First-principles data

As measured, CrF2 (P21/c) has a formation enthalpy of -779.9 kJ/mol, or -2.694 eV/atom (298 K). CrF2 (P21/c) was studied in revTPSS, where its formation energy from the elements equals -2.15 eV per atom.

When Ti5Si3 (P63/mcm) is measured, the formation enthalpy is -579 kJ/mol (hexagonal). Within r2SCAN+D3, Ti5Si3 (P63/mcm) is found to have a formation energy from the elements of -0.83 eV per atom.

Experimentally, SbSeI (Pnma) has a formation enthalpy of -22.3 kcal/mol (vapour pressure measurement). SbSeI (Pnma) was studied in r2SCAN+rVV10, where its formation energy from the elements equals -0.37 eV per atom.

When HoRh (Pm-3m) is measured, the formation enthalpy is -174 kJ/mol (298 K, high temperature calorimetry). Within RPBE, HoRh (Pm-3m) is found to have a formation energy from the elements of -0.87 eV per atom.

ZrSeS (P3m1) was studied in r2SCAN+D4, where its formation energy from the elements equals -1.69 eV per atom.

Sc<sub>2</sub>Al (P6<sub>3</sub>/mmc) was studied in BEEF-vdW, where its formation energy from the elements equals -0.35 eV per atom.

Measurements on KClO3 (P21/m) find a formation enthalpy of -95.1 kcal/mol, or -0.825 eV/atom (single crystal, 298 K). Within GGA-PBE, monoclinic KClO<sub>3</sub> (P2<sub>1</sub>/m) is found to have a formation energy from the elements of -0.73 eV per atom.

Experimentally, BeO (P63mc) has a formation enthalpy of -608 kJ/mol (298 K). Within HSE, bromellite (BeO) is found to have a formation energy from the elements of -2.86 eV per atom.